DFT results

DFT (PBE) run on Fe2Ni (P-3m1), (0001)-plane biaxial strain: -2.4% finished: calculated E_g = 0.00 eV
DFT (PBE) run on Si2GeSn (Cm), -1.2% [100] uniaxial strain finished: calculated E_g = 0.00 eV
DFT (PBE) run on zincblende CuCl (F-43m), ε_biax = +1.5% in the (110) plane, all other strains zero finished: calculated E_g = 0.46 eV; vs lab value: unstrained CuCl (F-43m): band gap = 3.4 eV (direct)
r²SCAN+rVV10 run on wurtzite AlN (P63mc) finished: calculated E_g = 4.92 eV; vs lab value: band gap = 6.2 eV (adamantine, 300 K)
hybrid DFT (HSE06) run on TiS2, ultrathin sheet, fixed SnS2 cell finished: calculated E_g = 1.50 eV
PBE+D3(BJ) run on TaPtS4 (P2/m) finished: calculated E_g = 0.00 eV
DFT-LDA run on Ti2CN (P-3m1), +2.25% [0001] uniaxial strain finished: calculated E_g = 0.00 eV
DFT (PBEsol) run on AuAg3In2 (P-6m2) finished: calculated E_g = 0.00 eV